Calculated properties

With HSE06 on r2SCAN geometries, we obtain for the 90 O atoms in amorphous Ga-Zn-O with Ga:Zn = 1:1 (pristine, quenched model 3) (remark: such values missed their lab check; a learned potential made the glass) a mean absolute C_Q(¹⁷O) (all sites) of 4.38 MHz, a mean absolute ¹⁷O quadrupolar coupling constant C_Q over the 63 sites coordinated by 3 metal atoms of 5.13 MHz and a mean absolute ¹⁷O quadrupolar coupling constant C_Q over the 27 sites coordinated by 4 metal atoms of 2.64 MHz.